HSE12s gives Ga₂MgSeSTe₂ (P1) (remark: doubtful: it includes the strain energy of another functional's geometry) an E_mix (ref. MgGa₂Se₂Te₂ and MgGa₂S₂Te₂, both P1) of 0.983 meV/atom.